Simulation summary

[DFT-PBEsol] ScInO3 (C2/m, No. 12), (100) face, 17.2 Å thick film: computed electronic band gap = 2.08 eV
[PBE0@PBE] Ga5InTe6 (Cm, No. 8): computed electronic band gap = 1.55 eV
[DFT (r2SCAN)] Al2GaP3 (Imm2, No. 44), (010) face, 5.8 Å thick film: computed electronic band gap = 0.79 eV
[DFT-PBEsol] Al3Rh (P-6m2, No. 187), (11-20) face, 7.3 Å thick film: computed electronic band gap = 0.00 eV